Calculated properties

The (10-10) face of 2H delafossite GaCuO2 (12.7 Å slab) was studied in PET-MAD-S 1.6 (machine-learned potential), where its surface energy equals 0.87 J/m².